First-principles data

BaGaBi in P6₃mc / r2SCAN+rVV10 / DOS at the Fermi level (SOC included) 0.09 per eV per atom
Co₂TaTe₆ in C2/m / r2SCAN+rVV10 / reflectivity at 450 nm 43 % / reflectivity at 550 nm 45 % / reflectivity at 633 nm 48 % / reflectivity at 650 nm 49 %
C₁₆H₁₁BrCl₂O₂ in P1̄ / HSE06 hybrid DFT / calculated minimum direct band gap 3.00 eV / calculated energy gap including spin-orbit interaction 2.96 eV
C4H4Br2O4 in P21/c / r2SCAN+rVV10 / E_f -0.65 eV/atom
CaNi₄Zn in F4̄3m / r2SCAN meta-GGA / Vzz at the Ca nucleus 0.00 ×10²¹ V/m² / Vzz at the Ni nucleus -1.34 ×10²¹ V/m² / η of the EFG at Ni 0.00 / size of the Ni NMR quadrupolar coupling CQ 5.27 MHz / Ni NQR frequency ν_NQR (highest line) 2.63 MHz / Vzz at the Zn nucleus 0.00 ×10²¹ V/m²
CaAl₆(SO₄)₄(OH)₁₂ in R3̄m / r2SCAN+rVV10 / Al 3p electron count per atom (filled states) 0.7 / VBM-referenced center of mass of the occupied Al 3p partial DOS -4.79 eV / H 1s electron count per atom (filled states) 0.3 / VBM-referenced center of mass of the occupied H 1s partial DOS -5.70 eV / S 3p electron count per atom (filled states) 1.2 / VBM-referenced center of mass of the occupied S 3p partial DOS -6.68 eV
silicon in C2/m / HSE06 hybrid DFT / calculated band gap 0.81 eV [lab value: Si (adamantine, Fd-3m): band gap = 1.12 eV (300 K)]
SrPdZnGa in R3m / r2SCAN meta-GGA / E_f -0.56 eV/atom
BaCoCr₂O₈ in C2/m / r2SCAN+U shifted to the HSE06 gap / long-wavelength refractive index 2.12 / high-frequency relative permittivity 4.48 / n(589 nm) 2.25 / long-wavelength birefringence 0.059 / optical anisotropy Δn (589 nm) 0.096 / constringence 10
K2Au in I4/mcm / r2SCAN meta-GGA / DOS at the Fermi level (SOC included) 0.43 per eV per atom
ScMnAl₅ in P4/mmm / r2SCAN meta-GGA / imaginary dielectric function ε2 (interband only) at 3 eV 15 / imaginary dielectric function ε2 (interband only) at 5 eV 10
Fe(SO₄)₂ in C2/m / r2SCAN+U+rVV10 / average QTAIM atomic volume of Fe 7.5 Å^3 / average QTAIM atomic volume of S 3.4 Å^3 / average QTAIM atomic volume of O 14.6 Å^3
K₂AcBiTe₄ in P2/m / r2SCAN+rVV10 / average QTAIM atomic volume of K 22.9 Å^3 / average QTAIM atomic volume of Bi 27.4 Å^3 / average QTAIM atomic volume of Ac 27.4 Å^3 / average QTAIM atomic volume of Te 52.2 Å^3
Sc4C2TeSe in P-6m2 / r2SCAN meta-GGA / Vzz at the C nucleus 0.28 ×10²¹ V/m² / η of the EFG at C 0.00 / Vzz at the Te nucleus 3.57 ×10²¹ V/m² / η of the EFG at Te 0.00 / Vzz at the Se nucleus 4.99 ×10²¹ V/m² / η of the EFG at Se 0.00
Cs2AgAmBr6 in Fm-3m / r2SCAN+rVV10 shifted to the HSE06 gap / long-wavelength refractive index 1.88 / high-frequency relative permittivity 3.54 / n(589 nm) 2.15 / photon energy at which the direct absorption coefficient reaches 1 μm⁻¹ 2.12 eV / calculated E_onset − Eg 0.14 eV / photon energy at which the direct absorption coefficient reaches 10 μm⁻¹ 3.02 eV
RbK₂Cu₃P₂ in R3̄m / HSE06 hybrid DFT / calculated minimum direct band gap 2.08 eV / calculated energy gap including spin-orbit interaction 2.07 eV